Simulation summary

r2SCAN meta-GGA gives Pt2Sn (space group I4/mmm, No. 139) an average Pt Bader charge of -0.58 e and an average Sn Bader charge of 1.15 e.
r²SCAN+rVV10 gives ZnSbO2Br (space group P2_1/m, No. 11) an average Zn Bader charge of 1.26 e, an average Sb Bader charge of 1.94 e, an average O Bader charge of -1.30 e and an average Br Bader charge of -0.61 e.
r2SCAN meta-GGA gives ScCoIn5 (space group P4/mmm, No. 123) an average Sc Bader charge of 1.39 e, an average Co Bader charge of -0.49 e and an average In Bader charge of -0.18 e.
r2SCAN meta-GGA predicts that InSn3 (space group I4/mmm, No. 139) has an average In Bader charge of 0.14 e and an average Sn Bader charge of -0.05 e.
r²SCAN+U predicts that Fr2V3O8 (space group P4bm, No. 100) has an average Fr Bader charge of 0.92 e, an average V Bader charge of 2.23 e and an average O Bader charge of -1.06 e.
r2SCAN meta-GGA gives Pd2CuGe (space group Cmcm, No. 63) an average Pd Bader charge of -0.30 e, an average Cu Bader charge of 0.19 e and an average Ge Bader charge of 0.40 e.
r2SCAN meta-GGA predicts that Fr2TiTe3O12 (space group R-3m, No. 166) has an average Fr Bader charge of 0.93 e, an average Ti Bader charge of 2.41 e, an average Te Bader charge of 3.50 e and an average O Bader charge of -1.23 e.
r2SCAN meta-GGA gives Sc2Cr4Si3C3 (space group C2/c, No. 15) an average Sc Bader charge of 1.61 e, an average Cr Bader charge of 0.98 e, an average Si Bader charge of -0.77 e and an average C Bader charge of -1.62 e.
r2SCAN meta-GGA predicts that ZrSi2O6 (space group C2/c, No. 15) has an average Zr Bader charge of 2.74 e, an average Si Bader charge of 3.34 e and an average O Bader charge of -1.57 e.
r2SCAN meta-GGA predicts that scheelite-type LaAsO4 has an average La Bader charge of 2.30 e, an average As Bader charge of 2.85 e and an average O Bader charge of -1.29 e.
r2SCAN meta-GGA predicts that Ba2Ag4Ga3Al (space group P-4m2, No. 115) has an average Ba Bader charge of 1.27 e, an average Ag Bader charge of -0.76 e, an average Ga Bader charge of -0.08 e and an average Al Bader charge of 0.73 e.
r²SCAN+rVV10 predicts that K2AgCdCl5 (space group Cmc2_1, No. 36) has an average K Bader charge of 0.86 e, an average Ag Bader charge of 0.56 e, an average Cd Bader charge of 1.22 e and an average Cl Bader charge of -0.70 e.
r²SCAN+rVV10 gives CaPbGeCl6 (space group P4_2nm, No. 102) an average Ca Bader charge of 1.60 e, an average Pb Bader charge of 1.36 e, an average Ge Bader charge of 1.23 e and an average Cl Bader charge of -0.70 e.
r2SCAN meta-GGA predicts that TiV5Sn2 (space group P-4m2, No. 115) has an average Ti Bader charge of 0.95 e, an average V Bader charge of 0.35 e and an average Sn Bader charge of -1.35 e.
r2SCAN meta-GGA predicts that CaPd5Au6 (space group Cmmm, No. 65) has an average Ca Bader charge of 1.38 e, an average Pd Bader charge of -0.01 e and an average Au Bader charge of -0.22 e.
r2SCAN meta-GGA gives PtAsO4 (space group I4_1md, No. 109) an average Pt Bader charge of 1.59 e, an average As Bader charge of 2.43 e and an average O Bader charge of -1.00 e.